{"formula": "LiGa(CN2)2", "sg": "C2/m", "xc": "HSE06", "calculated least direct gap [eV]": 3.97}